DFT results

Cu on Ga's site with added H (charge 0; spin moment 1 μB; 3.6 Å into the amorphous InGaZnO4 from the interface; nearest its centre are O at 1.1 Å, O at 1.8 Å and Ga at 2.0 Å) in a stack of simulation model 2 of a non-crystalline SiO2 layer over non-crystalline InGaZnO4 was studied in PBEsol on HSE06 geometries (remark: atoms' shifts narrowly missed their lab check; one small model of the interface; a lower structure may be missing), where its defect-induced initial-state O 1s core-level shift for one atom 3.9 Å from the defect center equals 0.04 eV, its defect-induced initial-state Ga 2p core-level shift for one atom 3.9 Å from the defect center equals 0.19 eV, its defect-induced initial-state O 1s core-level shift for one atom 4.2 Å from the defect center equals 0.15 eV, its defect-induced initial-state In 3d core-level shift for one atom 4.8 Å from the defect center equals -0.07 eV and its defect-induced initial-state In 3d core-level shift for one atom 5.2 Å from the defect center equals 0.00 eV.